Simulation summary

Within hybrid DFT (HSE06), Cs3K2AuAs2 (#166) is found to have an electron effective mass m* of 0.22 mₑ.